Computed values

Formula  Space group  System  Method  Remark  Result
amorphous indium gallium zinc oxide with an atomic ratio of In:Ga:Zn = 1:3:6  -  O atom (bonded to 2 Ga and 1 Zn at 1.79 to 2.12 Å), defect-free, melt-quenched sample 3  LAK on r2SCAN geometries  such values missed their lab check; a learned potential made the glass  C_Q(¹⁷O) -4.47 MHz
amorphous form of InGaZnO4  -  Zn atom (bonded to 4 O; 3.50 Å from the defect) at interstitial H (charge -1; as H on metal; nearest metals Ga at 1.7 Å, Zn at 1.7 Å, Ga at 3.0 Å, In at 3.3 Å and Ga at 3.4 Å)  LAK on r2SCAN geometries  such values missed their lab check; a learned potential made the glass; the structure isn't a minimum in HSE06; usually not the lowest form at this charge  ⁶⁷Zn quadrupolar coupling constant C_Q 32.0 MHz
Yb-doped antipolar orthorhombic Pbca Hf0.5Zr0.5O2 with 18.8% Yb on the cation sites and 4.69% charge-compensating O vacancies on the O sites  -  σ = 0, single SQS configuration, Hf13Zr13Yb6O61  r2SCAN meta-GGA  not checked against measurements; the polar phase is strongly distorted; a more distorted form of the stress-free antipolar phase is lower  energy above the polar orthorhombic phase (Pca2_1) -4.3 meV per formula unit
amorphous Al2O3 with 7.2 OH per nm²  -  reaction C4H10O3P* + H* → C4H10 + HO3P* at a full inhibitor layer of butylphosphonic acid (bound by BuPO3H2 + OH* → PC4H10O3* + H2O; 5.4 per nm²), 1.11 nm² cell  rev-vdW-DF2//r2SCAN+rVV10  r2SCAN+rVV10 missed its lab check on layers' densities and losses; a higher saddle may lie on the way; one patch of a glass that a learned potential made; other bonds change too; the slab has a lower form  E_a 3.25 eV
gas-phase oxidative addition Ru(C2H5)Cp(CO) + CH3CH2I → Ru(C2H5)2CpI(CO)  -  -  PBE0-D3(BJ)//ωB97X-D3(BJ)  the same calculation in ωB97M-V missed its lab check on transition metals' reaction enthalpies  H(products) − H(reactants) at 298 K -38.8 kJ/mol
180° ferroelectric domain wall lying in the (21-30) plane of wurtzite CuI  -  IDB*-type boundary kinked every 2½ cells, advancing by displacement of its kinks, biaxially strained by -3% in the plane normal to the polar axis  r2SCAN+rVV10  this method missed its lab check  interfacial expansion normal to the DW -14 pm
I(ads) on Si-precovered, Si-terminated C54-TiSi2(111) (8.8 Si adatoms per nm²)  -  surface cell area 1.36 nm²  r2SCAN+rVV10//rev-vdW-DF2  the same calculation in rev-vdW-DF2 missed its lab check on clean surfaces  adsorption energy, with more negative values meaning stronger binding -2.30 eV; change in adsorption energy relative to the clean surface (positive = weaker binding) 0.15 eV
the reaction HfCl3* → HfCl2* + Cl* on Si-terminated HfSi(210) (axes b < c < a)  -  -  r2SCAN+rVV10//rev-vdW-DF2  this method puts whole depositions too far uphill  reaction energy with each species adsorbed separately 0.69 eV
gas-phase dissociative ionization e⁻ + InEtCl2 → InEtCl⁺ + Cl + 2 e⁻  -  -  r2SCAN-D4//ωB97X-D3(BJ)  not checked against measurements  reaction threshold energy from thermochemistry at 0 K 10.74 eV
HfSiO4  I41/amd  Y on Hf's site, in the growth that favours it most, with chemical potentials relative to the elements of -8.58 eV for Y and -9.45 eV for Hf  r2SCAN with HSE06 band edges + a polaron self-interaction correction  not checked against measurements  formation energy in the 0 charge state with the Fermi level at the valence band maximum 2.15 eV
gas-phase reaction W(C6H6)2 → W(C6H6) + C6H6  -  -  ωB97M(2)//PBE0-D3(BJ)  not checked against measurements; far from the other functionals; a ground state's spin is unsure  DH_298 (bond dissociation enthalpy) 427.0 kJ/mol
Cu  Fm-3m  Mg-C pair (Mg on Cu's site and interstitial C), 108-site supercell, 4.04 Å apart, sharing 1 host neighbour, C beside 6 Cu  PBEsol on rescaled r2SCAN geometries  not checked against measurements  binding energy E_b (positive values indicate an attractive interaction) 0.007 eV